migration of O interstitials along the (011) twin boundary in TiSi2 with the C54 structure, in the a<b<c setting by DFT (r2SCAN) (remark: not checked against measurements) → energy of the defect at the boundary minus that of the same defect in bulk TiSi2 -0.79 eV